Computed values

| Compound | System | Method | Remark | ¹¹⁵In quadrupole coupling C_Q (eQV_zz/h) [MHz] |
|---|---|---|---|---|
| amorphous InGaZnO4 of low density (5.24 g/cm³) | In atom (bonded to 6 O; 3.48 Å from the defect) at an O vacancy holding one H (charge +1; as H on metal; the missing O was bonded to 2 In and 1 Ga; nearest metals In at 2.0 Å, Ga at 2.0 Å, In at 2.1 Å, Ga at 3.0 Å and In at 3.5 Å) | HSE06 on r2SCAN geometries | such values missed their lab check, which had only other elements; a learned potential made the glass | 166 |